Simulation summary

rock-salt NaBr in Fm-3m by WC -> calculated band gap E_g 4.08 eV; vs measured: band gap = 7.5 eV (rock-salt, approximate)